Relaxed structures from a DFT study of WSe2 (P63/mmc); 2H polytype, in shear on (10-10) along [-12-10]

They can include metastable forms, forms that only their symmetry keeps from distorting, and reference structures, such as a clean host or a free molecule. Many lattices were held, and may come from another functional.

The crystal (WSe2), relaxed in r2SCAN+rVV10 with its shear strain held at 1.4% and its other strains free:
{"group": "P2_1/m", "cell": {"a": 3.282, "b": 13.171, "c": 3.301, "beta": 119.39}, "sites": [["Se", "4f", 0.3333, 0.1235, 0.1682], ["W", "2e", 0.3333, 0.75, 0.1666]]}

The crystal (WSe2), relaxed in r2SCAN+rVV10 with its shear strain held at 3.5% and its other strains free:
{"group": "P2_1/m", "cell": {"a": 3.256, "b": 13.167, "c": 3.3, "beta": 118.43}, "sites": [["Se", "4f", 0.3328, 0.1236, 0.1717], ["W", "2e", 0.3333, 0.75, 0.1652]]}

The crystal (WSe2), relaxed in r2SCAN+rVV10 with its shear strain held at 7% and its other strains free:
{"group": "P2_1/m", "cell": {"a": 3.22, "b": 13.146, "c": 3.298, "beta": 116.74}, "sites": [["Se", "4f", 0.3304, 0.1236, 0.6769], ["W", "2e", 0.3341, 0.75, 0.6633]]}

The crystal (WSe2), relaxed in r2SCAN+rVV10 with its shear strain held at 10.5% and its other strains free:
{"group": "P2_1/m", "cell": {"a": 3.193, "b": 13.11, "c": 3.293, "beta": 114.94}, "sites": [["Se", "4f", 0.3252, 0.1237, 0.1823], ["W", "2e", 0.3366, 0.75, 0.1607]]}

The crystal (WSe2), relaxed in r2SCAN+rVV10 with its shear strain held at 14% and its other strains free:
{"group": "P2_1/m", "cell": {"a": 3.174, "b": 13.068, "c": 3.287, "beta": 113.06}, "sites": [["Se", "4f", 0.3182, 0.1238, 0.1874], ["W", "2e", 0.34, 0.75, 0.1588]]}

The crystal (WSe2), relaxed in r2SCAN+rVV10 with its shear strain held at 17.5% and its other strains free:
{"group": "P2_1/m", "cell": {"a": 3.163, "b": 13.019, "c": 3.277, "beta": 111.09}, "sites": [["Se", "4f", 0.3103, 0.1241, 0.6944], ["W", "2e", 0.3434, 0.75, 0.6554]]}

The crystal (WSe2), relaxed in r2SCAN+rVV10 with its shear strain held at 24.5% and its other strains free:
{"group": "P2_1/m", "cell": {"a": 3.156, "b": 12.864, "c": 3.249, "beta": 107.02}, "sites": [["Se", "4f", 0.2786, 0.1243, 0.7214], ["W", "2e", 0.3633, 0.75, 0.638]]}

The crystal (WSe2), relaxed in r2SCAN+rVV10 with its shear strain held at 21% and its other strains free:
{"group": "P2_1/m", "cell": {"a": 3.158, "b": 12.948, "c": 3.265, "beta": 109.07}, "sites": [["Se", "4f", 0.2934, 0.1242, 0.7076], ["W", "2e", 0.3548, 0.75, 0.6465]]}

The crystal (WSe2), relaxed in rev-vdW-DF2 with its shear strain held at 1.4% and its other strains free:
{"group": "P2_1/m", "cell": {"a": 3.285, "b": 13.231, "c": 3.304, "beta": 119.39}, "sites": [["Se", "4f", 0.3332, 0.1231, 0.168], ["W", "2e", 0.3333, 0.75, 0.167]]}

The crystal (WSe2), relaxed in rev-vdW-DF2 with its shear strain held at 3.5% and its other strains free:
{"group": "P2_1/m", "cell": {"a": 3.259, "b": 13.228, "c": 3.303, "beta": 118.43}, "sites": [["Se", "4f", 0.3321, 0.1231, 0.6714], ["W", "2e", 0.3341, 0.75, 0.6658]]}

The crystal (WSe2), relaxed in rev-vdW-DF2 with its shear strain held at 7% and its other strains free:
{"group": "P2_1/m", "cell": {"a": 3.223, "b": 13.214, "c": 3.301, "beta": 116.74}, "sites": [["Se", "4f", 0.3298, 0.1233, 0.6766], ["W", "2e", 0.3347, 0.75, 0.6639]]}

The crystal (WSe2), relaxed in rev-vdW-DF2 with its shear strain held at 10.5% and its other strains free:
{"group": "P2_1/m", "cell": {"a": 3.197, "b": 13.18, "c": 3.296, "beta": 114.93}, "sites": [["Se", "4f", 0.3268, 0.1234, 0.6817], ["W", "2e", 0.3349, 0.75, 0.6622]]}

The crystal (WSe2), relaxed in rev-vdW-DF2 with its shear strain held at 14% and its other strains free:
{"group": "P2_1/m", "cell": {"a": 3.18, "b": 13.124, "c": 3.288, "beta": 113.03}, "sites": [["Se", "4f", 0.3195, 0.1235, 0.187], ["W", "2e", 0.3383, 0.75, 0.1603]]}

The crystal (WSe2), relaxed in rev-vdW-DF2 with its shear strain held at 17.5% and its other strains free:
{"group": "P2_1/m", "cell": {"a": 3.17, "b": 13.065, "c": 3.279, "beta": 111.05}, "sites": [["Se", "4f", 0.3093, 0.1237, 0.6961], ["W", "2e", 0.3437, 0.75, 0.6547]]}

The crystal (WSe2), relaxed in rev-vdW-DF2 with its shear strain held at 24.5% and its other strains free:
{"group": "P2_1/m", "cell": {"a": 3.166, "b": 12.93, "c": 3.251, "beta": 106.98}, "sites": [["Se", "4f", 0.2755, 0.1242, 0.2236], ["W", "2e", 0.3652, 0.75, 0.1373]]}

The crystal (WSe2), relaxed in rev-vdW-DF2 with its shear strain held at 22.75% and its other strains free:
{"group": "P2_1/m", "cell": {"a": 3.167, "b": 12.964, "c": 3.259, "beta": 108.0}, "sites": [["Se", "4f", 0.285, 0.1241, 0.7136], ["W", "2e", 0.3592, 0.75, 0.6444]]}

The crystal (WSe2), relaxed in rev-vdW-DF2 with its shear strain held at 21% and its other strains free:
{"group": "P2_1/m", "cell": {"a": 3.166, "b": 12.993, "c": 3.266, "beta": 109.02}, "sites": [["Se", "4f", 0.2951, 0.1239, 0.2072], ["W", "2e", 0.3521, 0.75, 0.1483]]}
